[r2SCAN+D3(BJ)] CuS2 (Pnnm): density of states within about 0.2 eV of the Fermi level = 0.414 states/eV per atom
[WC] niobium diboride (R-3m, no. 166): density of states within about 0.2 eV of the Fermi level = 0.542 states/eV per atom, mean Fermi velocity = 4.615 10⁵ m/s
[DFT-PBEsol] TaWV2P4 (Fmm2, no. 42): density of states within about 0.2 eV of the Fermi level = 0.406 states/eV per atom, shear modulus (Hill average) = 138.6 GPa, Young's modulus (Hill average) = 340.9 GPa, Poisson's ratio (Hill average) = 0.230, longitudinal speed of sound in a polycrystal = 6.692 km/s, transverse speed of sound in a polycrystal = 3.965 km/s
[HSEsol] Sr3AlO (Pm-3m, no. 221), on the lattice of Sr3InO: density of states within about 0.2 eV of the Fermi level = 0.436 states/eV per atom
[MN15-L] NbPtAl2 (P4/mmm), -0.75% uniaxial strain along [001]: density of states within about 0.2 eV of the Fermi level = 0.425 states/eV per atom, mean Fermi velocity = 4.758 10⁵ m/s
[OFR2] VNb3 (Fm-3m, no. 225): density of states within about 0.2 eV of the Fermi level = 1.554 states/eV per atom, mean Fermi velocity = 4.442 10⁵ m/s
[vdW-DF-cx] Sc3Ag2Zn (P4/mmm): density of states within about 0.2 eV of the Fermi level = 0.855 states/eV per atom
[DFT-PBEsol] V2RhC (P63/mmc, no. 194): density of states within about 0.2 eV of the Fermi level = 0.778 states/eV per atom, shear modulus (Hill average) = 116.9 GPa, Young's modulus (Hill average) = 305.5 GPa, elastic constant C11 = 440.8 GPa, elastic constant C12 = 173.3 GPa, elastic constant C13 = 163.9 GPa
[v2-sregTM] Ag2CdPbS2Se2 (Fmm2, no. 42): density of states within about 0.2 eV of the Fermi level = 0.111 states/eV per atom
[DFT-HSE06] Ti2Co (I4/mcm), on the lattice of Zr2Co: density of states within about 0.2 eV of the Fermi level = 0.767 states/eV per atom
[MS-PBEl] Ta2Al3 (C2/m, no. 12), on the lattice of V2Al3: density of states within about 0.2 eV of the Fermi level = 0.411 states/eV per atom
[r2SCAN+rVV10] MoRh (P4/mmm, no. 123): density of states within about 0.2 eV of the Fermi level = 0.484 states/eV per atom, mean Fermi velocity = 7.630 10⁵ m/s
[DFT-PBEsol] antiperovskite La3InO (Pm-3m): density of states within about 0.2 eV of the Fermi level = 0.642 states/eV per atom, shear modulus (Hill average) = 39.73 GPa, Young's modulus (Hill average) = 101.0 GPa, elastic constant C11 = 134.1 GPa, elastic constant C12 = 42.99 GPa, elastic constant C44 = 36.26 GPa
[DFT-HSE06] Y2AgGe (Amm2, no. 38): density of states within about 0.2 eV of the Fermi level = 0.452 states/eV per atom, mean Fermi velocity = 3.490 10⁵ m/s, shear modulus (Hill average) = 45.52 GPa, Young's modulus (Hill average) = 113.2 GPa, Poisson's ratio (Hill average) = 0.244, longitudinal speed of sound in a polycrystal = 4.688 km/s
[DFT-HSE06] YGa (Cmcm, no. 63): density of states within about 0.2 eV of the Fermi level = 0.588 states/eV per atom
[HISS] Ir2CuAl (P4mm): density of states within about 0.2 eV of the Fermi level = 0.462 states/eV per atom, mean Fermi velocity = 4.930 10⁵ m/s
[vdW-DF-C09] CdNbIr2 (P4/mmm): density of states within about 0.2 eV of the Fermi level = 0.694 states/eV per atom, mean Fermi velocity = 5.435 10⁵ m/s
[DFT (LDA)] Sc4As3Te (Cmmm, no. 65): density of states within about 0.2 eV of the Fermi level = 0.300 states/eV per atom
[OFR2] Hf2GaN (R3m, no. 160): density of states within about 0.2 eV of the Fermi level = 0.330 states/eV per atom, mean Fermi velocity = 5.364 10⁵ m/s
[HISS] TaW3 (P4/mmm, no. 123): density of states within about 0.2 eV of the Fermi level = 0.267 states/eV per atom, mean Fermi velocity = 8.500 10⁵ m/s
[rMS-RPBEl] CoNiW2P4 (P-3m1, no. 164): density of states within about 0.2 eV of the Fermi level = 0.297 states/eV per atom
[DFT-r2SCAN] V3Al (P4/mmm, no. 123): density of states within about 0.2 eV of the Fermi level = 0.700 states/eV per atom, mean Fermi velocity = 3.012 10⁵ m/s, Drude plasma energy (mean over directions) = 3.707 eV, Drude plasma energy (in the basal plane) = 4.176 eV, Drude plasma energy (along c) = 2.517 eV, resistivity times mean free path, ρλ (mean over directions) = 12.44 10⁻¹⁶ Ω m²
[DFT-PBEsol] Co4PtNi (P6/mmm): density of states within about 0.2 eV of the Fermi level = 1.080 states/eV per atom, spin polarisation near the Fermi level = -74.12 %, shear modulus (Hill average) = 86.97 GPa, Young's modulus (Hill average) = 232.7 GPa, elastic constant C11 = 421.4 GPa, elastic constant C12 = 164.2 GPa
[HISS+SOC] Ba2HfTiRh2As4 (C222): density of states within about 0.2 eV of the Fermi level = 0.303 states/eV per atom
[TM] Ti2MoCu (P4/mmm, no. 123): density of states within about 0.2 eV of the Fermi level = 1.001 states/eV per atom, mean Fermi velocity = 3.134 10⁵ m/s
[HISS] BiCuO4 (Cmmm), +1% biaxial strain in the (001) plane (remark: doubtful: it relaxed to a cell whose proportions differ from the given one's by over 8%): density of states within about 0.2 eV of the Fermi level = 0.153 states/eV per atom, energy relative to the unstrained cell = 2.231 meV/atom, mean in-plane stress, positive in tension = 3.149 GPa
[DFT-r2SCAN] L10 MnPd (P4/mmm) (remark: not the ground state): density of states within about 0.2 eV of the Fermi level = 0.341 states/eV per atom, spin polarisation near the Fermi level = -20.70 %, largest spin moment on one atom = 4.247 μB; vs experiment: MnPd (CuAuI type, P4/mmm): ordered moment = 4.4 μB (for Mn, 298 K, neutron diffraction)
[DFT-r2SCAN] MnIn (P6/mmm, no. 191): density of states within about 0.2 eV of the Fermi level = 0.485 states/eV per atom, spin polarisation near the Fermi level = -43.41 %, largest spin moment on one atom = 3.892 μB
[DFT (LDA)] MgZnGaAl2 (I4mm, no. 107): density of states within about 0.2 eV of the Fermi level = 0.228 states/eV per atom
[DFT (LDA)] MgCd2Te3 (P-3m1, no. 164): density of states within about 0.2 eV of the Fermi level = 0.365 states/eV per atom
[vdW-DF-cx] Ag5Sn (P-62m, no. 189): density of states within about 0.2 eV of the Fermi level = 0.316 states/eV per atom
[BEEF-vdW] Hf2Pd3Ag (P4mm, no. 99), +1% uniaxial strain along [001]: density of states within about 0.2 eV of the Fermi level = 0.392 states/eV per atom, energy relative to the unstrained cell = 0.894 meV/atom, uniaxial stress, positive in tension = 1.516 GPa